{"compound": "Sc2SbAsS6", "space_group": "Pm", "method": "HSE06+D3(BJ)", "energy of formation [eV per atom]": -1.28}
{"compound": "triclinic Mg3ZnCd2S4Se2", "space_group": "P1, #1", "method": "LDA", "remark": "doubtful: it includes the strain energy of another functional's geometry", "energy of formation [eV per atom]": -1.05}
{"compound": "orthorhombic Ti3Rh6SnGe2", "space_group": "Immm, #71", "method": "PBEsol", "energy of formation [eV per atom]": -0.80}
{"compound": "tetragonal Y2Pd5SiGe", "space_group": "P4mm, #99", "method": "MS-PBEl", "remark": "doubtful: it includes the strain energy of another functional's geometry", "energy of formation [eV per atom]": -0.94}
{"compound": "Ta3NbPd8", "space_group": "Immm", "method": "MS-B86bl", "remark": "doubtful: it includes the strain energy of another functional's geometry", "energy of formation [eV per atom]": -0.47}
{"compound": "orthorhombic CaYAgTe3", "space_group": "Cmcm, #63", "method": "LDA", "remark": "doubtful: it includes the strain energy of another functional's geometry", "energy of formation [eV per atom]": -1.14}
{"compound": "SnGeTa2O6", "space_group": "C2", "method": "PBEsol", "energy of formation [eV per atom]": -2.17}
{"compound": "orthorhombic Sc2BiSbO8", "space_group": "Cmmm, #65", "method": "TM", "remark": "doubtful: it includes the strain energy of another functional's geometry", "energy of formation [eV per atom]": -2.29}
{"compound": "monoclinic Ca2ZnCdAsP", "space_group": "Pm, #6", "method": "PBEsol+D3", "remark": "doubtful: it includes the strain energy of another functional's geometry", "energy of formation [eV per atom]": -0.74}
{"compound": "rhombohedral AuBi2As", "space_group": "R3m, #160", "method": "r2SCAN+SOC", "remark": "doubtful: it includes the strain energy of another functional's geometry", "energy of formation [eV per atom]": 0.15}
{"compound": "tetragonal FeGa4Al", "space_group": "I4/mcm, #140", "method": "vdW-DF2", "energy of formation [eV per atom]": -0.01}
{"compound": "monoclinic Y4CTe2", "space_group": "C2/m, #12", "method": "PET-OMAD-S (machine-learned potential)", "energy of formation [eV per atom]": -0.98}
{"compound": "monoclinic Zr2Sn2S7Se", "space_group": "Pm, #6", "method": "r2SCAN+rVV10", "energy of formation [eV per atom]": -1.15}
{"compound": "GeSSe", "space_group": "P21/c", "method": "r2SCAN+D3(BJ)", "remark": "doubtful: it includes the strain energy of another functional's geometry", "energy of formation [eV per atom]": -0.38}
{"compound": "tetragonal GaSn2Sb", "space_group": "I-42d, #122", "method": "r2SCAN", "energy of formation [eV per atom]": -0.04}
{"compound": "MgAu2Bi", "space_group": "P4/mmm", "method": "HSE06", "remark": "doubtful: it includes the strain energy of another functional's geometry", "energy of formation [eV per atom]": -0.27}
{"compound": "tetragonal V3Mo5", "space_group": "P4/mmm, #123", "method": "r2SCAN", "energy of formation [eV per atom]": -0.13}
{"compound": "monoclinic Al8AsP3Sb4", "space_group": "C2, #5", "method": "SevenNet-0 (machine-learned potential)", "energy of formation [eV per atom]": -0.36}
{"compound": "orthorhombic MgCd2SSe2", "space_group": "Immm, #71", "method": "r2SCAN", "energy of formation [eV per atom]": -0.93}
{"compound": "tetragonal LaPd2Sb2", "space_group": "P4/nmm, #129", "method": "PBEsol", "energy of formation [eV per atom]": -0.91}
{"compound": "monoclinic Cu4Ag4Al", "space_group": "Cm, #8", "method": "r2SCAN", "energy of formation [eV per atom]": 0.05}
{"compound": "rhombohedral LaNiCu2", "space_group": "R3m, #160", "method": "PET-OMat-S (machine-learned potential)", "energy of formation [eV per atom]": -0.22}
{"compound": "monoclinic Ge6SnSi3C6", "space_group": "Pm, #6", "method": "PET-OMat-S+D3(BJ) (machine-learned potential)", "energy of formation [eV per atom]": 0.37}
{"compound": "La2P2SeS", "space_group": "Pnma", "method": "r2SCAN", "energy of formation [eV per atom]": -1.83}